Computed values

Q: What does r²SCAN give for InAlW2O8 [P-3m1] (remark: doubtful)?
A: The average electron effective mass is 2.49 m0.

Q: What does DFT-LDA give for tetragonal YPd5Te [P4/mmm, No. 123] (remark: doubtful: it includes the strain energy of another functional's geometry)?
A: The ΔEf is -0.61 eV atom⁻¹.

Q: What does r²SCAN give for rhombohedral Mg3HgZnTe5 [R3m, No. 160]?
A: The ΔEf is -0.77 eV atom⁻¹.

Q: What does LDA+U give for triclinic C12H16NiO2S8 [P-1, No. 2] (remark: doubtful)?
A: The hole conductivity effective mass (directional harmonic mean) is 1.569 m0.

Q: What does r²SCAN give for orthorhombic AgCu2O4 [Imma, No. 74] (-1% biaxial strain in the (010) plane)?
A: The reflectance R at λ = 589 nm is 36.29 %, the refractive index at 589 nm is 2.813, the extinction coefficient at 589 nm is 1.767, the refractive index at 193 nm is 1.681 and the extinction coefficient at 193 nm is 1.027.

Q: What does SevenNet-0 (machine-learned potential) give for orthorhombic RbKMg2BiSb [Amm2, No. 38]?
A: The ΔEf is -0.54 eV atom⁻¹.

Task: estimate the PET-OMat-S (machine-learned potential) result for orthorhombic La2PdPtAu2Al4 [Amm2, No. 38].
Answer: VRH shear modulus G 23.62 GPa, E_Hill 65.48 GPa, VRH Poisson's ratio 0.386, aggregate compressional wave velocity VP 3.822 km s⁻¹, polycrystalline transverse sound velocity 1.648 km s⁻¹ and Debye temperature ΘD from the average sound velocity 202.1 K

Q: What does SevenNet-l3i5 (machine-learned potential) give for hexagonal VSn2 [P6222, No. 180]?
A: The ΔEf is 0.23 eV atom⁻¹.

Q: What does r²SCAN give for cubic CoCu4In [F-43m, No. 216] (-0.8% biaxial strain in the (001) plane) (remark: doubtful: the cells may be in different spin or electronic states, so their differences needn't come from the stated change)?
A: The density of states within about 0.2 eV of the Fermi energy is 0.652 states/eV per atom, the spin polarisation in the vicinity of the Fermi level is -42.25 %, the largest local magnetic moment (spin contribution) is 1.932 μB, the ΔE vs. the undeformed cell is -32.27 meV atom⁻¹ and the average in-plane normal stress (+ tensile, − compressive) is -0.636 GPa.

Q: What does optB88-vdW give for cubic InTi4NiSe8 [F-43m, No. 216]?
A: The magnetic moment is 0.14 Bohr magnetons per atom.

Q: What does r²SCAN give for orthorhombic NbV3Mo2Si2 [Pmm2, No. 25] (+0.5% uniaxial strain along [010])?
A: The average volume per atom is 14.1 Å^3/atom.

Q: What does HSE03 give for fct CoPt (-2.25% biaxial strain in the (001) plane, other dimensions held)?
A: The average in-plane normal stress (+ tensile, − compressive) is -9.238 GPa.

Task: estimate the PET-OMat-S (machine-learned potential) result for tetragonal Ti2MnRh2AuGa2 [P-4m2, No. 115].
Answer: VRH shear modulus G 51.54 GPa, E_Hill 140.5 GPa, C11 252.8 GPa, C12 109.8 GPa, C13 159.7 GPa and C33 180.1 GPa

Q: What does optPBE-vdW give for C2N2S3 [Pnma] (at 2 GPa)?
A: The hole conductivity effective mass (directional harmonic mean) is 2.184 m0.

Task: estimate the r²SCAN+rVV10 result for trigonal Ge2Bi2S5 [P-3m1, No. 164] (+2.4% biaxial strain in the (0001) plane, other dimensions held).
Answer: calculated bandgap 0.58 eV

Q: What does r²SCAN give for BaLuAgS3 [Cmcm] (+0.5% biaxial strain in the (001) plane)?
A: The hole conductivity effective mass (directional harmonic mean) is 0.611 m0, the ΔE vs. the undeformed cell is 0.352 meV atom⁻¹ and the average in-plane normal stress (+ tensile, − compressive) is 0.610 GPa.